1. Ag2AlGaO4 in P2/m, no. 10: DFT-PBEsol (remark: without LO-TO splitting) highest optical phonon frequency at Γ 672 1/cm
2. Fe2C in I4/mcm, at 12 GPa: BEEF-vdW net spin moment 1.19 Bohr magnetons per atom; vs experiment: Fe2C (χ, C2/c) at ambient pressure: saturation moment per atom = 1.17 μB
3. Ta2Pt in I4/mcm, no. 140: DFT-PBEsol formation enthalpy -0.42 eV atom⁻¹
4. Al3B4N6As in R3m, no. 160: PET-MAD-S 1.6 (machine-learned potential) (remark: without LO-TO splitting) highest optical phonon frequency at Γ 1230 1/cm
5. Ba2P2O5 in P4/mmm, no. 123, keeping the Ba2V2O5 lattice: HISS theoretical energy band gap 0.00 eV
6. Au3AsSe4 in P-43m, no. 215: DFT-PBEsol volume per atom 25.4 Å^3/atom
7. CsAcS2 in P6_3/mmc, no. 194: hybrid DFT (HSE06) C33 56.15 GPa, C44 15.48 GPa, νH 0.272, longitudinal wave velocity of the polycrystalline aggregate 3.458 km/s, transverse wave speed cT in a polycrystalline solid 1.934 km/s, θD from the mean sound velocity 196.1 K
8. C6H8Cl2N2Pd in P2/c, -1% biaxial strain in the (010) plane: hybrid DFT (HSE06) theoretical Eg (direct) 2.885 eV